First-principles data

compound & system & functional & remark & (0/2-) transition level below the conduction band [eV] \\
\hline
interstitial oxygen in amorphous InGaZnO$_4$ quenched at 270 K/ps & site average & r²SCAN & a learned potential made the glass; not checked against measurements, and a related check on crystals missed; the RPA puts such levels lower in energy & 0.89 \\